Computed values

We ran r2SCAN on FeNiSi (space group Pnma) and found that its enthalpy of formation is -0.27 eV/atom.
We ran HSE06 on In8Ga24O47Te (space group P1) and found that its enthalpy of formation is -1.80 eV/atom.
We ran r2SCAN on LaTl7 (space group Fm-3m) and found that its rigidity modulus is 14 GPa and its Young's modulus is 38 GPa.
We ran r2SCAN on TiRuIrGa (space group F-43m) and found that its rigidity modulus is 134 GPa and its Young's modulus is 340 GPa.
When CdSeS (space group Pca21) is calculated with r2SCAN, the total magnetic moment per atom is 0.00 Bohr magnetons per atom.
We ran r2SCAN+rVV10 on AgGaP2S6 (space group P-31c) and found that its exfoliation energy is 16.6 meV/Å^2.
We ran r2SCAN on Mn4Ni7Sn6 (space group Im-3m) and found that its total magnetic moment per atom is 1.08 Bohr magnetons per atom.
When Mn8Sb16O33 (space group P1) is calculated with r2SCAN+U, the enthalpy of formation is -1.65 eV/atom.
We ran r2SCAN on a neutral oxygen vacancy in Lu7SnW11SbO48 (space group P1) and found that its change in net magnetic moment per vacancy is 0.00 μ_B.
We ran the study of a defect (r2SCAN+rVV10, against HSE06's band edges) on a potassium vacancy in K3TlNbO3F3 (space group I4mm) and found that its defect formation energy for a midgap Fermi level, minimized over the allowed atomic chemical potentials is 0.60 eV.
We ran r2SCAN+rVV10 on KLa5Th2O2 (space group C2/m) and found that its largest local moment is 0.19 μ_B, its magnetization is 0.00 T, its magnitude of the spin polarisation of the Fermi-level density of states is 0.00 % and its energy of the lowest non-ferromagnetic order relative to the ferromagnetic state is -38 meV per magnetic atom.
When Ta3AsS6 (space group P6322) is calculated with r2SCAN, the cell volume per atom is 18.9 Å3/atom.
In the lab, MnSe (Fm-3m) shows a formation enthalpy of -37 kcal/mol, or -0.802 eV/atom (298 K). We ran r2SCAN on NiAs-type MnSe and found that its enthalpy of formation is -0.93 eV/atom.
When Ru5ZnAl7 (space group P4/nmm) is calculated with r2SCAN, the root-mean-square band velocity at E_F is 5.92 10⁵ m/s, the Drude plasma frequency for E ∥ a is 4.97 eV, the plasma frequency along the b axis is 4.97 eV and the ħω_p,c is 1.28 eV.
We ran RPBE on the (001) surface plane of ThAs2 (space group P4/nmm) and found that its adsorption energy of atomic nitrogen at the GGA-RPBE level is 0.81 eV.
When BaPtZn (space group P213) is calculated with r2SCAN, the theoretical density is 8.17 g/cc, the E_compound − E_competing phases is 27 meV atom⁻¹, the atomisation energy per atom is 3.77 eV/atom and the density of states at the Fermi level is 0.46 per eV per atom.